Relaxed structures from a DFT study of the gas-phase abstraction MoH2(EtCp)2 + OH → MoH2(cyclo[C(CHCH3)CHCHCHCH])(EtCp) + H2O

They can include metastable forms and fragments. Learned potentials proposed many of the starting structures.

The products' complex (14 C, 21 H, 1 Mo and 1 O atoms, doublet), relaxed in ωB97X-D3(BJ):
37
pbc="F F F"
Mo -0.025 -0.046 -0.372
C 2.265 2.869 1.457
H 1.619 2.378 2.212
H 1.752 3.802 1.162
H 3.2 3.144 1.965
C 2.522 1.977 0.286
H 3.468 1.435 0.216
H 2.495 -0.916 0.545
C 1.507 1.672 -0.671
C 1.615 0.779 -1.791
H 2.514 0.229 -2.061
C 0.38 0.753 -2.491
H 0.177 0.179 -3.392
C -0.549 1.599 -1.814
H -1.561 1.829 -2.139
C 0.141 2.151 -0.686
H -0.275 2.872 0.015
C -3.433 -2.089 -0.982
H -4.182 -1.448 -0.491
H -3.97 -2.937 -1.434
H -2.961 -1.505 -1.788
C -2.381 -2.58 0.008
H -2.875 -3.136 0.825
H -1.698 -3.29 -0.482
C -1.561 -1.488 0.643
C -1.949 -0.134 0.844
H -2.884 0.316 0.516
C -0.912 0.514 1.597
H -0.934 1.544 1.947
C 0.129 -0.433 1.854
H 1.04 -0.278 2.429
C -0.281 -1.659 1.248
H 0.284 -2.589 1.258
H -0.663 -1.103 -1.492
H 1.127 -1.242 -0.624
O 3.324 -1.143 1.005
H 3.535 -2.025 0.678
